First-principles data

When W substituting for Zr in Ca4Zr3TaN8 (space group R-3m) (1 in 6) is calculated with r2SCAN+D3(BJ), the density of states within about 0.4 eV of the Fermi level is 0.203 states/eV per atom.
When BaNb2O6 (space group C2/m) is calculated with DFT-r2SCAN, the lattice constant a is 9.912 Å, the lattice constant b is 3.909 Å and the lattice constant c is 7.852 Å.
We ran DFT-PBEsol on Bi4YIn3O12 (space group P1) and found that its volume is 14.2 Å³ per atom.
We ran HSE06+D3 on a sheet of HfZrTiS6 (space group Cm) (1 layer) and found that its cleavage energy is 0.25 J/m².
When a (110) slab of tetragonal Co$_3$Cu (space group P4/mmm, No. 123) (thickness t = 8.7 Å) is calculated with MS-B86bl, the density of states within about 0.2 eV of the Fermi level is 0.783 states/eV per atom, the spin polarisation near the Fermi level is -57.48 % and the largest spin moment on one atom is 1.937 μB.
We ran DFT-r2SCAN on a (010) slab of orthorhombic SrCa$_2$Au (space group Pnma, No. 62) (thickness t = 14.9 Å) and found that its mean distance to the nearest neighbour is 3.061 Å, its distance between the film's outermost nuclei is 13.72 Å and its shortest distance between two atoms is 2.990 Å.
We ran PET-OMAD-S+D3(BJ) (machine-learned potential) on Ca2MgAsBi (space group Cmc21) and found that its elastic Debye temperature is 262.8 K.
When a (110) slab of tetragonal RuPtNi$_2$ (space group P4/mmm, No. 123) (thickness t = 9.3 Å) is calculated with DFT-HSE06, the density of states within about 0.2 eV of the Fermi level is 0.789 states/eV per atom.
We ran HSEsol on a (010) slab of monoclinic Ga$_2$S$_2$Te (space group Cc, No. 9) (thickness t = 10.4 Å) and found that its ionization potential is 6.05 eV.
When a (10-11) slab of rhombohedral Ca$_4$Pt$_3$ (space group R-3m, No. 166) (thickness t = 8.3 Å) is calculated with MS-B86bl, the work function is 2.26 eV.
When Cs2RuO2Cl4 (space group I4/mmm) is calculated with DFT-PBEsol, the energy of formation is -1.33 eV per atom.
We ran PET-OMAD-S (machine-learned potential) on Sc9ZrIn2 (space group P4/mmm) and found that its bulk modulus is 55 GPa.
We ran DFT (LDA) on monoclinic SnGeSe$_2$S (space group P2$_1$, No. 4) (remark: doubtful: it includes the strain energy of another functional's geometry) and found that its energy of mixing from SnGeSe3 and SnGeS3 in the P21/c structure is 7.809 meV/atom.
We ran DFT-r2SCAN on a (001) slab of pyrite-type zinc peroxide (thickness t = 9.8 Å) and found that its surface energy is 0.80 J/m².
We ran DFT-HSE06 on a (11-20) slab of trigonal Ni$_2$AgAl$_3$ (space group P3m1, No. 156) (thickness t = 4.2 Å) (remark: doubtful) and found that its density of states within about 0.2 eV of the Fermi level is 0.470 states/eV per atom.
We ran HLE16 on zirconium-site tungsten (WZr) in monoclinic zirconia (1 of 8 replaced) (remark: doubtful: differences from other cells or methods may come from unequal k-meshes, smearings or other settings) and found that its largest spin moment on one atom is 1.808 μB.
We ran GAM on the (010) surface of Y6AsSe5 (space group C2/m) (12.1 Å film) (remark: doubtful: it includes the strain energy of another functional's geometry) and found that its surface energy is 0.67 J/m².
When cobalt-site nickel (NiCo) in tetragonal CoAgCu$_6$ (space group P4/mmm, No. 123) (1 of 4 replaced) is calculated with DFT-PBEsol, the density of states within about 0.4 eV of the Fermi level is 0.635 states/eV per atom, the spin polarisation near the Fermi level is -45.85 %, the net spin moment of the cell is 3.236 μB and the largest spin moment on one atom is 1.263 μB.
When a (010) slab of orthorhombic HfCoSi (space group Pnma, No. 62) (thickness t = 7.6 Å) is calculated with vdW-DF-C09 (remark: doubtful: it includes the strain energy of another functional's geometry), the surface energy is 3.02 J/m².
We ran DFT-PBEsol on a neutral iodine monovacancy (VI) in tetragonal Ac$_3$O$_4$I (space group P4/mmm, No. 123) (supercell size: 32 atoms) (remark: doubtful) and found that its net spin moment of the cell is 0.111 μB and its largest spin moment on one atom is 0.003 μB.
We ran DFT (LDA) on tetragonal CoNiCuAl$_3$ (space group P4mm, No. 99) and found that its density of states within about 0.2 eV of the Fermi level is 0.388 states/eV per atom, its spin polarisation near the Fermi level is 5.64 % and its largest spin moment on one atom is 0.253 μB.
When tetragonal CaPd$_2$InGa (space group P4/nmm, No. 129) is calculated with MS-B86bl (remark: doubtful: it includes the strain energy of another functional's geometry), the energy of formation is -0.71 eV per atom.
When orthorhombic Ag$_5$Pd$_3$Al (space group Imm2, No. 44) is calculated with MGGAC, the density of states within about 0.4 eV of the Fermi level is 0.279 states/eV per atom.
We ran DFT-PBEsol on a (010) slab of monoclinic TlNi$_3$O$_6$ (space group C2/m, No. 12) (thickness t = 4.2 Å) and found that its density of states within about 0.2 eV of the Fermi level is 0.870 states/eV per atom.
We ran HISS on a (100) slab of monoclinic ordered GaP$_{0.4}$As$_{0.4}$Sb$_{0.2}$ (space group C2, No. 5) (thickness t = 8.9 Å) (remark: doubtful: it includes the strain energy of another functional's geometry) and found that its surface energy is 1.16 J/m².
We ran DFT-r2SCAN on a (110) thin film of Ru$_2$AuAl$_3$ (approximately 11 Å thick, indexed in the ordered unit cell, with In on the outermost Al sites) and found that its calculated band gap is 0.00 eV.
We ran DD-RSH-CAM on lithium-site indium (InLi) (site 1 of 3) in rhombohedral Li$_7$TaO$_6$ (space group R3, No. 146) (1 of 14 replaced) and found that its calculated gap between filled and empty levels is 4.042 eV.
When iridium-site platinum (PtIr) (site 2 of 2) in trigonal SrIr$_2$P$_2$ (space group P3$_2$, No. 145) (1 of 18 replaced) is calculated with BEEF-vdW (remark: doubtful: it includes the strain energy of another functional's geometry), the substitution energy is 0.34 eV.
When monoclinic Cu$_8$Pt$_3$ (space group C2/m, No. 12) is calculated with PET-OMat-S (machine-learned potential), the shear modulus (Hill average) is 52.01 GPa, the Young's modulus (Hill average) is 141.6 GPa, the highest zone-centre vibration of the computed cell is 219.9 cm⁻¹, the Poisson's ratio (Hill average) is 0.361, the longitudinal speed of sound in a polycrystal is 4.333 km/s and the transverse speed of sound in a polycrystal is 2.021 km/s.
When neutral boron on the nitrogen site (BN) in r-boron nitride (space group R3m, No. 160) (64-atom supercell, B-rich conditions) is calculated with DFT-HSE06 (remark: doubtful: it includes the strain energy of another functional's geometry), the defect formation energy is 4.65 eV.
When Hf substituting for Nb in NbW7 (space group P4/mmm) (1 in 4) is calculated with SevenNet-l3i5 (machine-learned potential), the substitution energy is 0.07 eV.
When a freestanding sheet of hexagonal SnZnTe$_2$ (space group P6$_3$mc, No. 186) (number of layers: 3) is calculated with rVV10, the calculated band gap is 0.00 eV.